formula & space group & case & method & average volume per atom [A^3/atom] \\
\hline
orthorhombic Ag2CdGeS2Se2 & No. 42 & - & r²SCAN & 24.7 \\
tetragonal LaCuO & No. 129 & - & mBEEF & 20.0 \\
monoclinic CdGeAsSb & No. 9 & - & LDA & 27.1 \\
Al8C2S7O & Cm & - & MACE-MPA-0+D3(BJ) (machine-learned potential) & 18.2 \\
ZnTlInSnP4 & I-4 & - & GGA-PBEsol & 24.2 \\
cubic Pt4AlGa3Ge4 & No. 215 & - & GGA-PBEsol & 17.5 \\
In3Al2N2P3 & R3m & - & r²SCAN & 19.3 \\
rhombohedral CuSiAsTe & No. 160 & - & GGA-PBEsol & 23.1 \\
hexagonal Zn4InGaO7 & No. 194 & (0001) biaxial strain, ε = +1.2% & MACE-MPA-0 (machine-learned potential) & 12.5 \\
rhombohedral Zr2InC & No. 166 & - & MACE-MPA-0 (machine-learned potential) & 18.4 \\
hexagonal ZrAuGa & No. 187 & - & HSE06 & 18.5 \\
tetragonal Sr2Au2CoO2S2 & No. 139 & - & MACE-MPA-0 (machine-learned potential) & 17.2 \\